Simulation summary

Compound, Space group, Theory, Modulus of rigidity [GPa], Young modulus [GPa], Poisson's ratio ν, Crystal density [g/cm³], Bulk modulus B [GPa], Universal elastic anisotropy (AU)
Ca1 N3 Zr2, "Immm, #71", r2SCAN, 51.7, 139, 0.34, 5.06, 140, 13